Calculated properties

We ran BEEF-vdW on rescaled rev-vdW-DF2 geometries on outward diffusion of B at the Co/Si-terminated CoSi2(110) surface (1.2 B atoms/nm², from its most stable site 2.15 to 4.3 Å deep to that up to 2.15 Å deep) (remark: not checked against measurements; a lower route may have been missed; the saddle leads to a state with a displaced host atom; not the effective barrier, as the route passes a lower minimum that would trap the atom) and found that its energy of the saddle point relative to the starting site (without zero-point energy) is 0.86 eV.

When outward diffusion of Si at the Nb(110) surface (1.6 Si atoms/nm², from its most stable site 2.15 to 4.3 Å deep to that on the surface) is calculated with rev-vdW-DF2 (remark: not checked against measurements; metastable, as a structure with a displaced host atom lies lower; a lower route may have been missed; the saddle leads to a state with a displaced host atom; not the effective barrier, as the route passes a lower minimum that would trap the atom), the energy of the saddle point relative to the starting site (without zero-point energy) is 1.17 eV.

We ran RPBE on rescaled rev-vdW-DF2 geometries on near-surface C migration away from the bulk at Al-terminated θ-CuAl<sub>2</sub>(001) (C coverage 1.4 nm⁻², lowest-energy subsurface site (depth ≤ 2.15 Å) → lowest-energy adsorption site) (remark: not checked against measurements; a lower minimum on the inner side makes the barrier from there higher; the highest saddle may be that of a move along the surface; not the effective barrier, as the route passes a lower minimum that would trap the atom) and found that its energy of the saddle point relative to the starting site (without zero-point energy) is 0.60 eV.

We ran r²SCAN+rVV10 on rescaled rev-vdW-DF2 geometries on outward O diffusion at the N-terminated (10-11) surface of ε-TaN (adsorbed oxygen at 9.5 atoms per nm² (8 per cell), only the most loosely bound atom below the surface, moving from its most favorable site between 2.15 and 4.3 Å deep to the most favorable one at most 2.15 Å deep) (remark: not checked against measurements; the layer reconstructs the surface, and other reconstructions may be lower; a whole plane shifted sideways, so it may depend on the slab's size; metastable, as a structure with a displaced host atom lies lower; the saddle leads to a state with a displaced host atom; not the effective barrier, as the route passes a lower minimum that would trap the atom) and found that its energy of the saddle point relative to the starting site (without zero-point energy) is 1.20 eV.

We ran BEEF-vdW on rescaled rev-vdW-DF2 geometries on O migration (inward) at Mo<sub>3</sub>Si(110) (Si termination) (O coverage 10.3 nm⁻² (7 per cell), least strongly bound atom, lowest-energy subsurface site at depth ≤ 2.15 Å → lowest-energy site at depth 2.15–4.3 Å, others stay on the surface) (remark: not checked against measurements; metastable, as a structure with another adatom moved lies over 1 eV lower; not the effective barrier, as the route passes a lower minimum that would trap the atom) and found that its energy of the saddle point relative to the starting site (without zero-point energy) is 1.41 eV.

When near-surface diffusion of F away from the bulk in Ni/Si-terminated NiSi(111) (b<a<c axes, F at 1.3 atoms per nm², from the minimum-energy site in the 0–2.15 Å depth range to the minimum-energy site at the surface) is calculated with RPBE on rescaled rev-vdW-DF2 geometries (remark: not checked against measurements; a host atom moved far off its site; metastable, as a structure with a displaced host atom lies lower; a whole plane shifted sideways, so it may depend on the slab's size; a lower minimum on the inner side makes the barrier from there higher; the saddle leads to a state with a displaced host atom; not the effective barrier, as the route passes a lower minimum that would trap the atom), the energy of the saddle point relative to the starting site (without zero-point energy) is -0.01 eV.

When outward diffusion of N at the Al-terminated NiAl(100) surface (the most weakly bound atom of an adsorbed layer of 10.6 N atoms/nm² (7 per cell), with the others left on the surface, from its most stable site up to 2.15 Å deep to that on the surface) is calculated with BEEF-vdW on rescaled rev-vdW-DF2 geometries (remark: not checked against measurements; metastable, as a structure with another adatom moved lies lower; not the effective barrier, as the route passes a lower minimum that would trap the atom), the energy of the saddle point relative to the starting site (without zero-point energy) is 2.99 eV.

We ran BEEF-vdW on rescaled rev-vdW-DF2 geometries on N out-diffusion at the Rh(110) surface (N coverage 1.6 nm⁻², lowest-energy subsurface site (depth ≤ 2.15 Å) → lowest-energy adsorption site) (remark: not checked against measurements; not the effective barrier, as the route passes a lower minimum that would trap the atom) and found that its energy of the saddle point relative to the starting site (without zero-point energy) is 0.05 eV.